Crystal & Case & Theory & Remark & Result \\
\hline
a-InGaZnO$_{4}$ & Zn atom (bonded to 5 O; 3.19 Å from the defect) at an O vacancy (charge +2; the missing O was bonded to 1 In, 2 Ga and 1 Zn; nearest metals In at 2.3 Å, Zn at 2.3 Å, Ga at 2.4 Å, Ga at 2.7 Å and Ga at 2.9 Å) & r2SCAN & not checked against measurements; a learned potential made the glass; includes a lasting rearrangement of the glass; without the cell's charged background, about 0.2 eV higher per unit of positive charge; with the core hole its sign may differ & Zn 1s binding energy shift without final-state effects, relative to the Zn average in the defect-free film 0.02 eV; initial-state Zn 1s core-level shift (CLS) from the same atom's binding energy in the pristine structure -0.05 eV \\
pair of neutral Ca and Ti atoms in vacuum & lowest electronic state found, relative to the separated-atom limit & scalar-relativistic CCSD(T) & not checked against measurements & interaction energy at a separation of 2.4 Å 1.353 eV \\
gas-phase electron-impact dissociative ionization BO(OH) + e⁻ → O⁺ + B(OH) + 2e⁻ & - & CCSD(T)//ωB97X-D3(BJ) & not checked against measurements & thermochemical onset at 0 K 21.08 eV \\
first transition state for Ge–Si bond cleavage in GeH(OH)$_{2}$-SiH$_{3}$ (SiGe cluster model) by HF in water & 3 further explicit waters, etchant at 1 mol/L, associative path; at this point: Ge-F forms and 2 H transfers & B3LYP-D4/C-PCM & - & distance between the central Ge and the leaving Si 2.384 Å; imaginary frequency (absolute value) 678 cm⁻¹; forming Ge–F bond distance 2.382 Å; angle of the bond being formed to the leaving-group bond 75 deg \\
amorphous In-Ga-Zn oxide (In:Ga:Zn = 1:3:6) & O atom (neighbours Zn at 1.88 Å (which has 3 O), Zn at 1.97 Å (4 O), Zn at 1.99 Å (4 O), In at 2.25 Å (6 O); 3.62 Å from the defect) at an O vacancy holding one H (charge -1; as H on metal; the missing O was bonded to 1 In and 2 Zn; nearest metals Zn at 1.8 Å, In at 2.1 Å, Zn at 2.8 Å, Zn at 2.8 Å and Zn at 3.0 Å) & LAK ΔSCF on r2SCAN geometries & not checked against measurements; a learned potential made the glass; it may ionize in a larger cell; metals trap two of the electrons, and in HSE06 such forms are almost never as stable as charge +1; without the cell's charged background, about 0.2 eV higher per unit of positive charge & ΔBE(O 1s) relative to the O mean in the defect-free film -0.49 eV \\
gaseous HCOF⁺ & doublet, cation of: formyl fluoride & ωB97X-D3(BJ) & - & spin population (Hirshfeld) of the hydrogen atom 0.05; spin population (Hirshfeld) of the fluorine atom 0.04 \\
organosilicate glass (SiCOH) with two methyl groups to three Si (modelled as Si27C18O45H54) & reaction Si-CH3 + H2S → Si-SH + CH4 of one molecule with one Si-CH3 bond, at one 1.84 Å bond picked for a low product, with the attacked Si bonded to 3 O and 1 C, and the leaving C to 3 H and 1 Si at angles of 110°, 111° and 111° to the bond & r2SCAN+rVV10 & this method missed its lab check on reaction energies; the glass is a bond-switching model & ΔG$_{r}$ (byproduct removed to the gas phase, T = 25 °C, p$_{i}$ = 1 bar for every gas) -0.59 eV; ΔG$_{r}$ (byproduct removed to the gas phase, T = 400 °C, p$_{i}$ = 1 bar for every gas) -0.52 eV; ΔG$_{r}$ (byproduct removed to the gas phase, T = 900 °C, p$_{i}$ = 1 bar for every gas) -0.40 eV \\
a-InGaZnO (In:Ga:Zn = 1:3:2) & Ga atom (with a share of the trapped electrons; neighbours O at 1.85, 1.91 and 1.99 Å; nearest metal Zn at 2.33 Å; 3.67 Å from the defect) at interstitial H (charge -1; as a hydroxyl; nearest metals Ga at 2.5 Å, Zn at 2.5 Å, Ga at 2.6 Å, In at 3.0 Å and Zn at 3.4 Å) & HSE06 on r2SCAN geometries & such values missed their lab check; a learned potential made the glass; metals trap two of the electrons, and in HSE06 such forms are almost never as stable as charge +1 & NQCC C_Q for Ga-71 -31.4 MHz; EFG asymmetry parameter η 0.69 \\
elementary step H$_{2}$* → 2H* on Ru(10$\bar{1}$5) in the presence of 5.9 C$_{2}$H$_{5}$* per nm² & supercell area of 1.35 nm² & harmonic transition-state theory on RPBE//rev-vdW-DF2 & the layer rearranges into a lower form than its reference; it may split as it lands; the barrier may be too high, as the path starts above the reactants' lowest state; counts from the reactant's rearranged layer; the top may be too high, as its layer is in a higher form than the reactant's; the search may have missed a lower arrangement of the layer & log10 k$_{f}$(200 °C) in s⁻¹ 5.0; log10 k$_{f}$(300 °C) in s⁻¹ 6.4; log10 k$_{f}$(400 °C) in s⁻¹ 7.4 \\
alpha-quartz silica & C–K complex (C$_{O}$–K$_{i}$), charge 0, C1 symmetry, local vibrational mode: the 2nd highest of 2, in a phonon gap & r2SCAN & its lab check passed, but had no case like this; may lie within the host's longitudinal optical band & ¹²C→¹³C isotope shift of the harmonic frequency for the defect's C atom -23.1 cm⁻¹; Δω$_{harm}$ (²⁸Si→³⁰Si, one Si at 1.84 Å from defect C) -4.2 cm⁻¹ \\
bare W(110) versus amorphous Si$_{3}$N$_{4}$ with 4.3 NH$_{2}$ and 4.3 NH per nm² & initial uptake of AlCl3 after the inhibitor aniline (100 Pa; a layer with a one-molecule gap in each cell wherever it stays), precursor gas at 10 Pa & transition-state theory on rev-vdW-DF2//r2SCAN+rVV10 (no better than guessing on published processes) & this method missed its lab check on sticking probabilities; first steps on ideal surfaces, not a film's selectivity; one patch of a glass that a learned potential made; the slab has a lower form; this approach missed its lab check on selectivity; uptake on Si3N4 may be too high; uptake on W(110) may be too high & base-10 logarithm of the uptake rate on W(110) relative to Si$_{3}$N$_{4}$ at 150 °C 0.0; base-10 logarithm of the uptake rate on W(110) relative to Si$_{3}$N$_{4}$ at 250 °C 0.0; base-10 logarithm of the uptake rate on W(110) relative to Si$_{3}$N$_{4}$ at 350 °C 0.0 \\
splitting of a free NbF$_{4}$ molecule into neutral NbF$_{3}$ and F fragments & - & B2GP-PLYP-D3(BJ)//ωB97X-D3(BJ) & not checked against measurements; a ground state's spin is unsure & dissociation energy at 0 K 5.70 eV \\